| Crystal | Case | Functional | Shortest bond from adsorbate Ta to surface Co [Å] |
|---|---|---|---|
| TaCl5(ads) on clean Co(0001) | molecular adsorption, coverage 1.19 nm⁻² | rev-vdW-DF2 | 2.40 |